r2SCAN meta-GGA run on Zr₆Ge₂N (P3̄1m) finished: bulk modulus B = 104 GPa
r2SCAN meta-GGA run on Bi₂AsSeCl (I4̄m2) finished: cell volume per atom = 27.9 Å³ per atom
rVV10 run on C₇H₅Br₂NO₂ (P1̄), -3% uniaxial strain along [001], other dimensions held (remark: doubtful) finished: average electron effective mass = 4.92 m_e
rVV10 run on C₁₈H₁₀Cl₂Sb₂ (P2₁/c) finished: theoretical energy gap = 2.50 eV
PBEsol+DMFT run on Mo₂SnB (R3m) finished: max. long-lived d moment (PM state) = 0.109 Bohr magnetons, maximum equal-time d-shell moment = 1.742 Bohr magnetons, quasiparticle mass enhancement = 1.099
PET-MAD-S 1.6 (machine-learned potential) run on Li2SiF6 (P321) finished: formation enthalpy = -3.40 eV per atom; vs observed: formation enthalpy -688.9 kcal/mol (298 K)
DFT (PBEsol) run on InGaAl6Sb8 (Cm) finished: cell volume per atom = 29.8 Å³ per atom
B3LYP run on Ge₂Te₅ (C2/m), +5.4% shear strain between [100] and [010] (remark: doubtful) finished: theoretical energy gap = 1.13 eV
HSEsol run on CoPtSe₄ (C2/m) finished: theoretical energy gap = 0.00 eV
N12 run on TiNi₂Pt (P4/mmm), +1.5% biaxial strain in the (001) plane finished: Fermi velocity averaged over the Fermi surface = 1.683 10⁵ m/s, E(ε) − E(0) = 4.921 meV per atom, average in-plane normal stress (+ tensile, − compressive) = 4.407 GPa
r2SCAN meta-GGA run on UBC (Cmcm), +2.4% biaxial strain in the (001) plane finished: lowest Γ-point phonon frequency excluding acoustic modes (imaginary reported as negative) = 122.4 cm^-1
MACE-MPA-0 (machine-learned potential) run on Sr4In5La (P4/mmm) (remark: without LO-TO splitting) finished: highest Γ-point phonon frequency = 110 cm^-1